Calculated properties

SevenNet-l3i5 (machine-learned potential) run on SiGeN2O in P21, #4, (100) surface, 19.1 Å film finished: surface energy = 1.66 J/m²
DFT (PBE) run on fcc titanium, (110) surface, 12.9 Å film (remark: doubtful: it includes the strain energy of another functional's geometry) finished: surface energy = 1.86 J/m² [lab value: Ti (phase not stated): mean surface energy 1.69 J/m² (solid-vapor, at the melting point)]
SevenNet-l3i5 (machine-learned potential) run on ditantalum pentoxide (Ta2O5) in Cmmm, #65, (010) surface, 6.5 Å film finished: surface energy = 0.71 J/m²
PET-OMAD-S (machine-learned potential) run on B2 caesium chloride, (110) surface, 14.1 Å film finished: surface energy = 0.16 J/m²